Calculated properties

With RPBE on r2SCAN geometries, we obtain for one impact of a neutral 25 eV Ar atom on H-terminated Si(111) with 7.8 H per nm² replaced by Br (incident along the normal, aimed at a point 0.1 Å from the highest Si atom, on a line that passes 0.10 Å from Br 2.2 Å above the top and 0.10 Å from Si at the top, slab at 0 K) (remark: not checked against measurements; one trajectory, not a mean) a net energy change of the relaxed slab plus any departed species at rest, relative to the pristine slab and the free projectile of 6.12 eV.
With r²SCAN, we obtain for one impact of a neutral 50 eV Ar atom on fluorinated monoclinic HfO2(-111), with 18.3 F per nm², after 4.6 exchanges per nm² of O for 2 F (incident along the normal, aimed at a point 0.1 Å from the highest Hf atom, on a line that passes 1.35 Å from F 1.2 Å above the top and 1.67 Å from F 1.0 Å above the top, slab at 0 K) (remark: not checked against measurements; a longer run might end differently; one trajectory, not a mean) a net energy change of the relaxed slab plus any departed species at rest, relative to the pristine slab and the free projectile of 3.40 eV.
Calculations on one impact of a neutral 50 eV Ar atom on SiO2 in the α-cristobalite phase with 4.9 F atoms per nm² on its (101) facet (incident along the normal, on a line that passes 0.67 Å from F 0.9 Å above the top and 1.21 Å from Si 0.6 Å below the top, slab at 0 K) with PBEsol on r2SCAN geometries (remark: not checked against measurements; one trajectory, not a mean) yield a net energy change of the relaxed slab plus any departed species at rest, relative to the pristine slab and the free projectile of 3.08 eV.
With PBEsol on r2SCAN geometries, we obtain for one impact of a neutral 50 eV Ar atom on β polymorph of Si3N4 with 6.0 OH and 6.0 NH per nm² on its (0001) facet (incident along the normal, aimed at a point 0.1 Å from the highest Si atom, on a line that passes 0.96 Å from O 1.2 Å above the top and 1.84 Å from H 1.1 Å above the top, slab at 0 K) (remark: not checked against measurements; one trajectory, not a mean) a net energy change of the relaxed slab plus any departed species at rest, relative to the pristine slab and the free projectile of 4.04 eV.